Q: What does r²SCAN give for PbCdSn2TeSe3 in Pmmm, orthorhombic?
A: The mean distance from Te to its 6 nearest neighbours is 3.069 Å.

Q: What does r²SCAN give for Al6TeSe5 in C2/m, monoclinic?
A: The mean distance from Te to its 6 nearest neighbours is 2.841 Å and the mean distance from Se to its 6 nearest neighbours is 2.746 Å.

Q: What does r²SCAN give for SrCa2PbTe2Se2 in P2/m, monoclinic?
A: The mean distance from Te to its 6 nearest neighbours is 3.161 Å and the mean distance from Se to its 6 nearest neighbours is 3.161 Å.

Task: estimate the HSE06 result for Pb3STeSe in Cmcm, orthorhombic.
Answer: mean distance from Te to its 6 nearest neighbours 3.177 Å